{"compound": "ScAu4In", "space_group": "No. 12", "method": "r²SCAN", "unscreened free-electron (Drude) plasma energy [eV]": 5.06, "minimum unscreened ħω_p over polarizations [eV]": 4.80, "lowest volume plasmon energy Ep [eV]": 10.86, "plasmonic quality factor −ε1/ε2 at 633 nm": 0.23, "solar absorptance at zero transmittance [%]": 39, "T_vis of a 10 nm film [%]": 21}